BeCd2Te3 (P3m1), -1.2% biaxial strain in the (0001) plane
functional: mBEEF
energy relative to the unstrained cell: 2.728 meV/atom
mean in-plane stress, positive in tension: -1.005 GPa